Computed values

(Zn, Hf) co-doped layered hexagonal AlN with 8.33% Zn and 8.33% Hf on the cation sites, layers held flat, lattice-matched in plane to wurtzite (0001), biaxially strained by -1%, one SQS supercell (Al40Zn4Hf4N48) by r2SCAN+rVV10 (remark: not checked against measurements) => energy referenced to the wurtzite film 430.1 meV per formula unit
planar-constrained hexagonal h-ZnO with 8.33% of the cations replaced by Cd, lattice-matched in plane to wurtzite (0001), biaxially strained by +1%, one SQS supercell (Zn44Cd4O48) by r2SCAN+rVV10 (remark: not checked against measurements) => energy referenced to the wurtzite film 192.8 meV per formula unit